Simulation summary

We ran r2SCAN+rVV10 on GeH4 adsorbed on amorphous Si3N4 (NH2: 4.3 nm⁻², NH: 4.3 nm⁻²) (non-dissociative adsorption, θ = 0.86 nm⁻²) (remark: one small patch, and a learned potential made the glass; the surface is metastable, as it has a lower form) and found that its minimum non-bonding separation of adsorbate Ge from surface N is 3.11 Å and its largest Ge-H bond length change upon adsorption is 0.019 Å.